Simulation summary

With r2SCAN+rVV10 with HSE06 band edges, we obtain for selenium at the iodine position in RhTe6I3 (space group R-3c) (remark: further charges may be stable) a number of unpaired electrons in the 0 charge state of 1 and a number of unpaired electrons in the -1 charge state of 0.00.
With r2SCAN with HSE06 band edges, we obtain for an oxygen vacancy defect in lanthanum pyrosilicate (space group P1) (site 1a: 0.64 0.04 0.01) (remark: further charges may be stable) a number of unpaired electrons in the +2 charge state of 0.00, a number of unpaired electrons in the 0 charge state of 0.00 and a number of unpaired electrons in the -1 charge state of 1.
Calculations on a lanthanum vacancy defect in tetragonal lanthanum oxide fluoride with r2SCAN with HSE06 band edges yield a number of unpaired electrons in the +1 charge state of 0.00, a number of unpaired electrons in the 0 charge state of 1, a number of unpaired electrons in the -1 charge state of 0.00, a number of unpaired electrons in the -2 charge state of 1 and a number of unpaired electrons in the -3 charge state of 0.00.
With r2SCAN with HSE06 band edges, we obtain for C on P's site in HgPbP14 (space group Pnma) (site 4c at 0.09 0.25 0.39) (remark: further charges may be stable) a number of unpaired electrons in the 0 charge state of 1 and a number of unpaired electrons in the -1 charge state of 0.00.
With r2SCAN with HSE06 band edges, we obtain for nitrogen at the oxygen position in BiSb3O9 (space group P21/m) (4f site at (0.27, 0.54, 0.47)) a number of unpaired electrons in the +3 charge state of 0.00, a number of unpaired electrons in the +1 charge state of 0.00, a number of unpaired electrons in the 0 charge state of 1 and a number of unpaired electrons in the -1 charge state of 0.00.
With r2SCAN with HSE06 band edges, we obtain for gallium at the tin position in rutile stannic oxide (remark: further charges may be stable) a number of unpaired electrons in the 0 charge state of 1 and a number of unpaired electrons in the -1 charge state of 0.00.
With r2SCAN with HSE06 band edges, we obtain for nitrogen at the oxygen position in Mo5Bi14O36 (space group C2) (4c site (0.2, 0.75, 0.96)) a number of unpaired electrons in the +3 charge state of 0.00, a number of unpaired electrons in the +2 charge state of 1, a number of unpaired electrons in the +1 charge state of 0.00 and a number of unpaired electrons in the -1 charge state of 0.00.
With r2SCAN+rVV10 with HSE06 band edges, we obtain for silicon at the antimony position in barium hexafluoroantimonate (space group P-1) (remark: further charges may be stable) a number of unpaired electrons in the 0 charge state of 1 and a number of unpaired electrons in the -1 charge state of 0.00.
Calculations on an oxygen vacancy defect in AlInAg2O4 (space group P-3m1) (Wyckoff 2d, x = 1/3, y = 2/3, z = 0.09) with r2SCAN with HSE06 band edges (remark: further charges may be stable) yield a number of unpaired electrons in the +1 charge state of 1 and a number of unpaired electrons in the 0 charge state of 0.00.
With r2SCAN with HSE06 band edges, we obtain for lanthanum at the calcium position in TiZrCa2Si2O10 (space group P-1) (remark: further charges may be stable) a number of unpaired electrons in the +1 charge state of 0.00 and a number of unpaired electrons in the 0 charge state of 1.
Calculations on Tl on Pb's site in Pb5O4(SO4) (space group P21/c) (site 4e at 0.38 0.06 0.62) with r2SCAN with HSE06 band edges yield a number of unpaired electrons in the +1 charge state of 0.00, a number of unpaired electrons in the 0 charge state of 1 and a number of unpaired electrons in the -1 charge state of 0.00.
With r2SCAN with HSE06 band edges, we obtain for niobium at the zirconium position in zirconium titanate (space group P2/c) (remark: further charges may be stable) a number of unpaired electrons in the +1 charge state of 0.00 and a number of unpaired electrons in the 0 charge state of 1.